Computed values

Formula; Case; Method; Remark; Bader charge of C (ground state) [e]; Bader charge of C (with the core hole, counting its charge) [e]; Adsorbate's gain of Bader electrons with the core hole (which overstates the charge transfer); Range of the initial-state C 1s shifts over the like atoms (highest less lowest) [eV]
(101) surface of α-cristobalite SiO2 with OCH3 at a coverage of 4.9 nm⁻²; "C atom (in C6H6N; bonded to H and 2 C; one of 5 alike) of reacted aniline (split into C7H9N (with CH3 from the slab, with no bond to the surface) and H (on O)), adsorbed at an areal density of 0.61/nm²"; r2SCAN on r2SCAN+rVV10 geometries; other products may be lower; -0.20; -1.26; 0.13; 0.22